| Formula | Space group | Method | Result |
|---|---|---|---|
| Ba$_{2}$GeO$_{6}$Si | P2$_{1}$ | r2SCAN | mean electronic relative permittivity 2.947; long-wavelength refractive index (mean over directions) 1.717 |
| C$_{2}$N$_{4}$Si | Pn-3m | LDA | mean electronic relative permittivity 2.612; long-wavelength refractive index (mean over directions) 1.616; birefringence (extraordinary less ordinary index) 0.000 |